DFT results

formula  space group  method  remark  formation energy [eV per atom]
Ti4S4Se3Te  P3m1  PBE+D3(BJ)  -  -1.06
hafnium germanate  P-4m2  PBE  doubtful: it includes the strain energy of another functional's geometry  -2.35
RbCSeF3  P2_1/c  PBEsol  -  -1.47
ordered MgS0.8Te0.2  I-4m2  PET-OMat-S (machine-learned potential)  -  -1.28